Simulation summary

| Formula | System | Theory | Remark | Imposed in-plane lattice strain via the basal cell edge (+ = tensile) [%] | c-parameter misfit strain imposed on the film plane (+ tensile, − compressive) [%] |
|---|---|---|---|---|---|
| rutile TiO2 with 2 Ti replaced by Al and 1 oxygen vacancy in a supercell of 8 formula units | (101) film strained to lattice-match SnO2, minimum-energy configuration among those sampled, P1 space group | r2SCAN+rVV10 | not checked against measurements; the film keeps a shear from its dopants' order | 4.71 | 8.37 |
| rutile TiO2 with 2 Al for Ti and 1 O vacancy in 8 formula units | lowest arrangement found, (110) film clamped to the lattice of MoO2, space group P1 | LDA | not checked against measurements; the film keeps a shear from its dopants' order | 6.89 | -5.78 |
| rutile TiO2 with 1 Ti replaced by Mg and 1 oxygen vacancy in a supercell of 8 formula units | (101) film strained to lattice-match SnO2, minimum-energy configuration among those sampled, P1 space group | PBEsol | not checked against measurements; for one orientation of the dopants; the film keeps a shear from its dopants' order | 3.46 | 8.01 |
| rutile TiO2 with 2 Ti replaced by Y and 1 oxygen vacancy in a supercell of 8 formula units | (110) film with in-plane lattice fixed to RuO2, most favorable arrangement found, space group Cm, No. 8 | PBEsol | not checked against measurements; the rutile cell may be better seen as another phase, as it has trigonal-prismatic sites; the rutile cell is partly reconstructed; for one orientation of the dopants; the film keeps a shear from its dopants' order | -5.93 | -0.85 |